First-principles data

formula & space group & system & method & computed E$_{g}$ [eV] \\
\hline
MgNaBO$_{3}$ & C2/c & uniaxial ε_[100] = +1%, ε$_{⊥}$ = 0 & HSE06@PBE & 5.3 \\